First-principles data

Task: estimate the r2SCAN+rVV10 result for KTlGe2Cl6 [C2/c].
Answer: minimum Ge–Cl interatomic distance 2.31 Å, minimum K–Cl interatomic distance 3.03 Å and minimum Tl–Cl interatomic distance 3.10 Å

Q: What does r2SCAN give for Pd6Sb2Se [P-62m]?
A: The electronic density of states at the Fermi level N(EF) is 0.65 per eV per atom.

Task: estimate the r2SCAN result for TaP4 [C2/c].
Answer: volume per atom 17.3 Å³/atom

Q: What does r2SCAN shifted to the HSE06 gap+SOC give for Cs3Bi(AsO4)2 [P-3m1]?
A: The lowest photon energy with direct absorption coefficient α_dir ≥ 1 μm⁻¹ is 4.39 eV, the theoretical excess of the optical onset over the energy gap is 0.79 eV, the lowest photon energy with direct absorption coefficient α_dir ≥ 10 μm⁻¹ is 4.70 eV, the direct contribution to the absorption coefficient at 589 nm is 0.00 per μm and the limiting efficiency of a 0.5-micrometre-thick solar cell based on the direct absorption spectrum is 0.0 %.